Crystal; Case; Functional; Cell length a [Å]; b [Å]; c-axis lattice parameter [Å]; avg. dopant–NN distance (6 neighbors) [Å]; Relative change in mean atomic volume [%]
beta-V2BaP4O14; substitutional tin impurity at the vanadium site (Sn_V), 1 in 4; DFT (PBEsol); 6.230; 6.294; 7.909; 2.047; 1.644